Simulation summary

ScNi2 [Fd-3m]
functional: r2SCAN meta-GGA
density of states within about 0.2 eV of the Fermi level: 0.685 states/eV per atom
Drude plasma energy (mean over directions): 3.444 eV
resistivity times mean free path, ρλ (mean over directions): 13.95 10⁻¹⁶ Ω m²

Rb3K3OSe2 [Fmm2]
functional: HSE06 hybrid DFT
formation energy: -1.03 eV per atom

Rb2H2Te [C2/c]
functional: optB86b-vdW
mean electron effective mass: 1.79 electron masses

wurtzite InSb [P6_3mc], +1.5% uniaxial strain parallel to [0001]
functional: DFT-LDA
energy relative to the unstrained cell: 1.583 meV/atom
uniaxial stress, positive in tension: 1.231 GPa

SnSSe [I4_1md], +1% uniaxial strain parallel to [110]
functional: DFT (PBEsol)
lowest optical phonon at the zone centre (negative if imaginary): 49.05 cm⁻¹
mean lattice thermal conductivity at 300 K: 4.057 W/(m K)
lattice thermal conductivity across the c axis at 300 K: 4.122 W/(m K)
lattice thermal conductivity along the c axis at 300 K: 3.928 W/(m K)
mean lattice thermal conductivity at 300 K with a single isotope of each element: 4.106 W/(m K)

Zr2N2O [I4/mmm]
functional: WC
volume: 17.7 Å³ per atom

Fr2AgGaF6 [Fm-3m]
functional: optB86b-vdW
formation energy: -2.53 eV per atom

Ta6AgPd3 [Amm2]
functional: HSE06 hybrid DFT
formation energy: -0.27 eV per atom

Al3P2As [I-4m2], +3% biaxial strain in the (001) plane
functional: PET-OMAD-S+D3(BJ) (machine-learned potential)
energy relative to the unstrained cell: 12.11 meV/atom
mean in-plane stress, positive in tension: 3.091 GPa

TiZr2Si2 [P4/mbm]
functional: DFT-LDA
density of states within about 0.2 eV of the Fermi level: 0.979 states/eV per atom

2H-MoTe2, -1.5% uniaxial strain parallel to [1-100]
functional: r²SCAN+rVV10
mean transverse strain: 0.338 %

CdHfN2 [R-3m]
functional: r2SCAN meta-GGA
volume: 12.7 Å³ per atom

LiScAuAl [F-43m]
functional: DFT (PBEsol)
static dielectric constant: 24.6

Ga5Al2NAs6 [R3m]
functional: DFT (PBEsol)
remark: without LO-TO splitting
highest zone-center phonon frequency: 568 cm⁻¹

Mg4ZnCdS6 [C2/m]
functional: DFT-LDA
calculated band gap: 1.50 eV

Ag2SnGeTe4 [Fmm2]
functional: PET-OMat-S (machine-learned potential)
bulk modulus: 27 GPa

KLiAgVTe4 [I-4], cell parameters taken from KNaLiVTe4
functional: DFT (PBEsol)
remark: without LO-TO splitting
highest zone-center phonon frequency: 285 cm⁻¹

HfAg2 [P6/mmm]
functional: optB86b-vdW
volume: 18.1 Å³ per atom

Nb6PtSn [Pm-3]
functional: PET-MAD-S 1.6 (machine-learned potential)
longitudinal speed of sound in a polycrystal: 4.801 km/s
transverse speed of sound in a polycrystal: 2.300 km/s
elastic Debye temperature: 293.6 K

Nb4Cu3 [P6/mmm]
functional: MACE-MPA-0 (machine-learned potential)
elastic constant C44: 51.26 GPa
Poisson's ratio (Hill average): 0.338
longitudinal speed of sound in a polycrystal: 5.394 km/s
transverse speed of sound in a polycrystal: 2.669 km/s
elastic Debye temperature: 358.1 K

KYS2 [R-3m]
functional: DFT (PBEsol)
lowest optical phonon at the zone centre (negative if imaginary): 106.3 cm⁻¹
mean electronic relative permittivity: 5.011
long-wavelength refractive index (mean over directions): 2.238
birefringence (extraordinary less ordinary index): -0.300

Bi4SOSe2Cl4 [Cm], +1.5% uniaxial strain along [001]
functional: DFT-LDA
calculated smallest direct gap: 1.606 eV

Cd3HgSSe3 [Pm]
functional: PET-MAD-S 1.6 (machine-learned potential)
transverse speed of sound in a polycrystal: 1.583 km/s
elastic Debye temperature: 174.5 K

As2SSe2 [R-3m], biaxial ε∥ = +3%, (0001) plane
functional: r²SCAN+D3(BJ)
strain normal to the (0001) plane: -2.748 %